Computed values

When pivalic acid adsorbed on methylated amorphous SiO2 (a model of SiOCH), with 2.8 Si-CH3 and 1.4 OH per nm² (1.45 nm² cell) is calculated with transition-state theory on optB88-vdW//r²SCAN+rVV10 (remark: not checked against measurements; one patch of a glass that a learned potential made; the slab may have a lower form), the Arrhenius activation energy of molecular desorption at 250 °C is 0.94 eV, the common logarithm of k_des in s⁻¹ for the molecularly adsorbed species leaving intact at 150 °C is 6.4, the common logarithm of k_des in s⁻¹ for the molecularly adsorbed species leaving intact at 250 °C is 8.6, the common logarithm of k_des in s⁻¹ for the molecularly adsorbed species leaving intact at 350 °C is 10.0 and the common logarithm of k_des in s⁻¹ for the molecularly adsorbed species leaving intact at 450 °C is 11.0.